Simulation summary

H loss from cyclo[CCHCH2CH(O)CHCH]* to the surface, giving cyclo[CCHCHCH(O)CHCH]* + H*, on Ru(10-15) / r2SCAN+rVV10//rev-vdW-DF2 (remark: the same calculation in rev-vdW-DF2 missed its lab check) / E_a from the adsorbed reactant 0.56 eV
reaction Ir(MeCp)(cod)* → Ir(cyclo[C(CH2)CHCHCHCH])(cod)* + H* on Ir(211), cod: 1,5-cyclooctadiene / RPBE//rev-vdW-DF2 / E_a from the adsorbed reactant 0.62 eV / apparent activation barrier, referenced to the gas-phase reactant -0.51 eV
the reaction AlF* → Al* + F* on Mo(111) / RPBE//rev-vdW-DF2 / E_a from the adsorbed reactant 0.31 eV / apparent activation barrier, referenced to the gas-phase reactant -2.41 eV
loss of one O atom from adsorbed OBO to the Rh(111) surface, leaving BO* and O* / RPBE//rev-vdW-DF2 / E_a from the adsorbed reactant 1.49 eV